{"formula": "antifluorite Mg2C", "case": "-1% uniaxial strain parallel to [111]", "xc": "PBEsol+D3(BJ)", "volume per atom [A^3/atom]": 12.8}